DFT results

1. La2Si2O7 with an amorphous structure, one Ar atom, at one cell's lowest site, centred 1.57 Å from the nearest atom of the undisturbed glass, closest contact Ar to O 3.03 Å, at rest: r2SCAN+rVV10 (remark: a learned potential made the glass; bonds of the glass change) highest harmonic frequency of the guest (host atoms fixed) 140 cm^-1, 2nd highest guest harmonic frequency in the frozen-host approximation 120 cm^-1, 3rd highest harmonic frequency of the guest (host atoms fixed) 110 cm^-1
2. the reaction Al(N(CH3)2)(dmap)* → Al(dmap)* + N(CH3)2* on Al-terminated NiAl(100), dmap: 1-dimethylamino-2-propoxide: harmonic transition-state theory on RPBE//rev-vdW-DF2 log10(k1/s⁻¹), forward step, T = 200 °C 7.9, log10(k1/s⁻¹), forward step, T = 300 °C 8.9, log10(k1/s⁻¹), forward step, T = 400 °C 9.6, log10 of the reverse rate constant in s⁻¹ at 300 °C, per site at unit coverages 4.5
3. V at the Σ11 (113)[1-10] symmetric tilt grain boundary in fcc Rh, one solute atom per 0.84 nm²: RPBE (remark: the same calculation in r2SCAN missed its lab check) E_seg at the most favorable segregation site, relative to a substitutional site in bulk Rh (negative if bound) -0.04 eV
4. hexagonal germanium in P63/mmc, hexagonal-diamond structure, in tension along [0001], other stresses relaxed: PBEsol true stress at 1% tensile strain 1.48 GPa, true stress at 2.5% tensile strain 3.56 GPa, true stress at 5% tensile strain 6.68 GPa, true stress at 7.5% tensile strain 9.29 GPa, true stress at 10% tensile strain 11.4 GPa, true stress at 12.5% tensile strain 12.9 GPa
5. bare W(110) slab, C atom (bonded to 2 H, N and C, and to W of the surface) of intact adsorbed Hf(NEtMe)4, coverage 0.67 per nm²: r2SCAN ΔSCF on r2SCAN+rVV10 geometries (remark: its lab check passed, but had no case like this) C 1s core-level binding energy (CLBE, Fermi-level reference, aligned to one measured peak) 285.59 eV
6. amorphous InGaZnO4 with 6.9 OH per nm², band of the O-H stretch of OH bonded to Ga and In (one mode per cell) at the reacting site before the step O-H* + WF6 → O-WF5* + HF, 1.2 nm² cell: PBEsol (remark: such values missed their lab check in r2SCAN+rVV10; one small patch, and a learned potential made the glass) harmonic vibrational wavenumber ν̃ 3670 cm^-1
7. S-substituted GaAlAs2 (P-4m2, 1.56% of As atoms replaced, dopant density 3.4×10²⁰ cm⁻³), ordered alloy, periodic array of neutral dopants, at the undoped r2SCAN lattice, no spin-orbit coupling: r2SCAN (remark: not checked against measurements) position of the Γ conduction-band minimum relative to Ec before doping 0.074 eV, doping-induced change in the conduction valley offset EΓ − Ec -0.024 eV, energy of the electron valley a fraction 0.94 from Γ toward M, referenced to the CBM, undoped host 0.304 eV, doping-induced change in the energy of the conduction valley at 0.94 of the way along Γ→M relative to the CBM 0.025 eV
8. alpha-gallium nitride, nearest-neighbor O_N–Li_Ga pair, charge 0, spin 1/2, about Cs symmetry, nucleus: O with 3 Ga at 1.95 to 1.97 Å and 1 Li at 2.01 Å, part of the defect, 3.49 Å from the atom with the most spin: HSE06 ¹⁷O isotropic hyperfine coupling constant 0.00 MHz, anisotropic ¹⁷O hyperfine coupling constant b (A∥ = a + 2b) -0.68 MHz, ¹⁷O quadrupolar coupling constant CQ 4.20 MHz, quadrupole asymmetry parameter 0.02, spin density integrated over the atom's Voronoi cell 0.003 electrons, integrated p spin density inside the atomic PAW sphere 0.002 electrons
9. ferroelectric Pca2_1 Hf0.5Zr0.5O2(001) film sandwiched between Mo(110) electrodes under short-circuit conditions, 8 cation planes thick, ordered alloy, bcc Mo strained to fit the film, single domain, polarization counted from cubic fluorite, with Ge in place of all the outermost cations at its top interface, at the bottom electrode: PBEsol with a finer k-mesh on r2SCAN+rVV10 geometries (remark: the same calculation in r2SCAN+rVV10 missed its lab check; an interface reacted; includes any change in the interface's bonding) ΔΦB for electrons (P away from electrode − P toward electrode) 0.05 eV
10. HZO in P21, K_Hf center, an ordered alloy, with the pure elements as reservoirs: r2SCAN with HSE06 band edges (remark: not checked against measurements) formation energy (EF = Eg/2) 8.39 eV, ground-state defect charge for EF − EV = Eg/2 -3 e
11. baddeleyite (zirconium dioxide), nearest-neighbor Sr_Zr–F_O pair, charge 0, spin 1/2, on the O site with 3 Zr at a mean 2.09 Å, about C1 symmetry, nucleus: O with 1 O at 2.09 Å and 4 Zr at 2.21 to 2.44 Å, 2.09 Å from the atom with the most spin: PBEsol on HSE06 geometries (remark: this charge is never the stable one) ¹⁷O isotropic hyperfine coupling constant -57.7 MHz, anisotropic ¹⁷O hyperfine coupling constant b (A∥ = a + 2b) -61.4 MHz, ¹⁷O quadrupolar coupling constant CQ -5.75 MHz, spin density integrated over the atom's Voronoi cell 0.393 electrons
12. gas-phase adduct of Ta(OH)2I3 with H2O preceding protonolysis to Ta(OH)3I2 and HI, singlet: ωB97X-D3(BJ) H–I distance (bond formed in the reaction) 2.89 angstrom, H-I MBO (bond formed on reaction) 0.00